Simulation summary

## tetragonal Cu2Pb in No. 139
r²SCAN+D3(BJ) results
density of states within about 0.2 eV of the Fermi level: 0.390 states/eV per atom
mean Fermi velocity: 9.708 10⁵ m/s